- PdAu2Zn [P4/mmm]: r²SCAN interband part of Im ε(ω) at a photon energy of 0.5 eV 90, interband part of Im ε(ω) at a photon energy of 0.75 eV 37, interband part of Im ε(ω) at a photon energy of 1 eV 36, interband part of Im ε(ω) at a photon energy of 1.25 eV 33, interband part of Im ε(ω) at a photon energy of 1.5 eV 30, interband part of Im ε(ω) at a photon energy of 2 eV 21
- Sr5Sn3F [I4/mcm]: HSE06 largest unsigned sphere-projected magnetic moment among tin sites 0.11 μ_B
- C15H16N5O3 [P-1]: r2SCAN+rVV10 shifted to the HSE06 gap RI at 589 nm (almost normal to the bc plane) 1.82, refractive index at 589 nm in a direction 10° from the b axis 1.90, refractive index (589 nm, 14° from c) 2.10
- C5H5O2N3 [P21/m]: r2SCAN + spin-orbit coupling valence-band spin-splitting energy 0.00 meV, valence-band spin-splitting coefficient α 0.00 eV Å, spin-splitting energy ΔE (CB) 0.00 meV, spin-splitting coefficient α_CB 0.00 eV Å
- Cu3GeSe4 [I-42m]: r²SCAN real permittivity ε′ at 633 nm 4.1, optical dielectric constant (imaginary part, 633 nm) 5.4
- TlYOSe [P4/nmm]: r2SCAN+rVV10 formation energy relative to the convex hull 48 meV/atom, atomisation energy per atom 5.34 eV/atom, volumetric mass density 7.37 g/cm³, heat of formation with spin-orbit effects included -2.251 eV/atom
- Ag2PtBr6 [R-3]: r2SCAN+rVV10 distance between the nearest platinum and bromine atoms 2.49 Å, distance between the nearest silver and bromine atoms 2.75 Å
- Sc3SnN [Pm-3m]: r²SCAN E_f -1.29 eV/atom
- MgCrSi2O6 [P21/c]: HSE06 largest unsigned sphere-projected magnetic moment among chromium sites 3.15 μ_B
- Sr2PuHfN4 [P2/m]: r²SCAN total magnetic moment per atom 0.50 μB per atom
- Rb3NpF6 [P21/c]: r2SCAN+U distance between the nearest neptunium and fluorine atoms 2.31 Å, distance between the nearest rubidium and fluorine atoms 2.72 Å
- IrV2S6 [P-1]: r2SCAN+rVV10 max. atomic-sphere spin moment m_s 0.74 μ_B
- zirconium(IV) telluride [R-3m]: r2SCAN+rVV10 volume-normalized absorption cross section of a small nanosphere in water (400–700 nm) 18 μm²/μm³, volume-normalized absorption cross section of a small nanosphere in water (700–1350 nm) 3.8 μm²/μm³
- La2Mn2C3 [C2/m]: r²SCAN number of 5d electrons per lanthanum atom in filled states 2.1, number of 4f electrons per lanthanum atom in filled states 0.2, occupied La 4f band center relative to the Fermi level -2.08 eV, number of 3d electrons per manganese atom in filled states 5.7, occupied Mn 3d band center relative to the Fermi level -2.72 eV, number of 2p electrons per carbon atom in filled states 3.2
- NiPt6Ag [P4/mmm]: r²SCAN EFG V_zz (Ni) 6.92 ×10²¹ V/m², Ni quadrupolar asymmetry parameter η_Q 0.00, magnitude of the Ni quadrupole coupling constant 27.1 MHz, max. NQR freq. (Ni) 13.5 MHz, EFG V_zz (Ag) 0.86 ×10²¹ V/m², Ag quadrupolar asymmetry parameter η_Q 0.00
- Hf2V3Mn [R-3m]: r²SCAN V-site μ_spin magnitude (incl. SOC) 0.97 μ_B, Mn-site μ_spin magnitude (incl. SOC) 2.50 μ_B, total spin mag. moment incl. SO coupling 1.49 μB per formula unit
- PdCu4Zn4 [I4/mmm]: r²SCAN width of the hyperbolic frequency range 0.00 eV, average interband ε₂ between 800 and 2500 nm 13
- Zr6NiAu2 [P-62m]: r²SCAN number of 4d electrons per zirconium atom in filled states 3.1, occupied Zr 4d band center relative to the Fermi level -1.63 eV, number of 3d electrons per nickel atom in filled states 8.7, occupied Ni 3d band center relative to the Fermi level -2.84 eV, number of 5d electrons per gold atom in filled states 9.5, occupied Au 5d band center relative to the Fermi level -5.28 eV
- Ti15TaO32 [P-4m2]: r2SCAN+U C11 367 GPa, C12 148 GPa, C13 147 GPa, C33 213 GPa, C44 49.6 GPa, C66 62.3 GPa
- Ga2GeV12S24 [Imm2]: r²SCAN shear modulus 48.6 GPa, modulus of elasticity 119 GPa, Poisson ratio 0.22, volumetric mass density 3.83 g/cm³, modulus of hydrostatic compression 71.7 GPa, elastic anisotropy index Aᵁ 0.12
- C24H10F10Hg [P-1]: r2SCAN+rVV10 effective mass of electrons at an angle of 12° to the crystallographic a axis 2.9 m_e, effective electron mass at 12° to the b* axis 8.9 m_e
- LaMg8Sb6 [R-3]: r2SCAN+rVV10 average QTAIM atomic volume of La 24.1 Å³, average QTAIM atomic volume of Mg 8.0 Å³, average QTAIM atomic volume of Sb 53.5 Å³
- KNb2PS10 [Pca21]: r2SCAN+rVV10 splitting of the top two valence bands 0.00 eV
- NiRh4Zn2Ge [P4/mmm]: r²SCAN interband part of Im ε(ω) at a photon energy of 0.5 eV 34, interband part of Im ε(ω) at a photon energy of 0.75 eV 36, interband part of Im ε(ω) at a photon energy of 1 eV 40, interband part of Im ε(ω) at a photon energy of 1.25 eV 32, interband part of Im ε(ω) at a photon energy of 1.5 eV 28, interband part of Im ε(ω) at a photon energy of 2 eV 26
- YAg2 [I4/mmm]: r²SCAN interband part of Im ε(ω) at a photon energy of 0.5 eV 9.6, interband part of Im ε(ω) at a photon energy of 0.75 eV 9.8, interband part of Im ε(ω) at a photon energy of 1 eV 13, interband part of Im ε(ω) at a photon energy of 1.25 eV 18, interband part of Im ε(ω) at a photon energy of 1.5 eV 18, interband part of Im ε(ω) at a photon energy of 2 eV 17
- Ag2Au7Ga2 [Immm]: r²SCAN average interband ε₂ between 800 and 2500 nm 58
- TiTaCAs [P63mc]: r²SCAN average QTAIM atomic volume of Ti 9.0 Å³, average QTAIM atomic volume of Ta 12.4 Å³, average QTAIM atomic volume of C 12.8 Å³, average QTAIM atomic volume of As 20.5 Å³
- Cs2NaGdSb2 [Ibam]: r2SCAN+rVV10 formation energy relative to the convex hull 0.0 meV/atom, atomisation energy per atom 2.95 eV/atom, volumetric mass density 4.58 g/cm³, heat of formation with spin-orbit effects included -0.858 eV/atom
- C15 SrRh2: HSE06 theoretical energy gap 0.00 eV [measured: band gap = 0 eV (C15, a metal, no gap)]
- CoNbTe2 [P21/c]: r2SCAN+rVV10 bulk modulus B_0 42 GPa
- Pd2OF2 [I41/amd]: r²SCAN average QTAIM atomic volume of Pd 20.1 Å³, average QTAIM atomic volume of O 9.7 Å³, average QTAIM atomic volume of F 16.1 Å³
- Gd5O4(SeO3)2Cl3 [C2/m]: r²SCAN EFG V_zz (Se) -36.6 ×10²¹ V/m², Se quadrupolar asymmetry parameter η_Q 0.10